Simulation summary

HSE06 run on an O vacancy near the interface of amorphous Al2O3 on amorphous InGaZn4O7, 3.7 Å into the amorphous InGaZn4O7 from interface 1, at a site bonded to 1 In + 3 Zn (remark: one site in one model; the glass itself may hold the carrier; not converged with the cell's size; a lower structure may be missing; this method missed its lab check) finished: (+2/0) charge transition level above the a-InGaZn4O7 VBM = 2.04 eV, energy from the +2/0 transition level up to the amorphous InGaZn4O7 CBM = 0.43 eV, (+2/0) charge transition level above the a-Al2O3 VBM = 1.79 eV, energy from the +2/0 transition level up to the amorphous Al2O3 CBM = 3.65 eV
r2SCAN run on Ga2O3 with an amorphous structure, Ga atom (neighbours O at 1.80, 1.90 and 1.91 Å; H at 1.92 Å; nearest metal Ga at 2.77 Å; 1.62 Å from the defect) with the most spin in its sphere at an O vacancy holding one H (charge 0; as H on metal; the missing O was bonded to 4 Ga; nearest metals Ga at 1.6 Å, Ga at 2.0 Å, Ga at 2.2 Å, Ga at 2.2 Å and Ga at 3.3 Å) (remark: not checked against measurements; a learned potential made the glass; it may ionize in a larger cell; this method's Ga and In couplings were 30 to 70% too small in two measured radicals; the isotropic part lacks core polarization; this form is never the stable one in HSE06) finished: ⁶⁹Ga isotropic hyperfine coupling constant = 1959 MHz, smallest-magnitude principal value of the ⁶⁹Ga hyperfine tensor = 1902 MHz, ⁶⁹Ga hyperfine tensor eigenvalue of second-largest magnitude = 1904 MHz, largest-magnitude ⁶⁹Ga A-tensor principal component = 2071 MHz
DD-RSH-CAM run on zinc-blende GaP [F-43m], Na on Ga's site finished: zero-phonon energy for electron capture at a centre of charge -1 = 1.38 eV, lattice relaxation energy for electron capture by the -1 charge state = 0.21 eV, mean phonon energy ħω for electron capture at q = -1 = 27 meV, lower limit on the Huang–Rhys factor for electron capture by a center of charge -1 = 7.8, classical energy barrier to non-radiative electron capture by the defect in charge state -1 = 1.62 eV, peak emission energy E_em for electron capture at charge -1 (if radiative) = 1.17 eV
r²SCAN+rVV10 run on EtCOOH adsorbed on bare θ-TaN(0001), ending in Ta, coverage 1.12 per nm², intact (remark: this method missed its lab check; the surface is metastable, as it has a lower form; at best metastable, as a reacted form is lower in r2SCAN+rVV10) finished: adsorption energy (negative if bound) = -2.89 eV